{"compound": "Sc2CuAg3Al6", "space_group": "P-6m2", "method": "GGA-PBEsol", "remark": "doubtful: the cell and its end members may not have kept one structure", "energy of mixing from ScCu2Al3 and ScAg2Al3 in the P6/mmm structure [meV/atom]": 8.031}